DFT results

## α-cristobalite SiO2(101) surface with 4.9 single silanol groups per nm², band of the O-H stretch of OH bonded to La and Si (one mode per cell) at the reacting site before the step La-O-H* + HfCl4 → La-O-HfCl3* + HCl (earlier: LaCp3 binds at O-H and loses Cp as CpH, then H2O replaces the grafted group's Cp with OH, releasing CpH (twice)), 1.6 nm² cell
rev-vdW-DF2 results
remark: such values missed their lab check in r2SCAN+rVV10; other bonds also changed, which the equation doesn't show
harmonic wavenumber: 3635 cm-1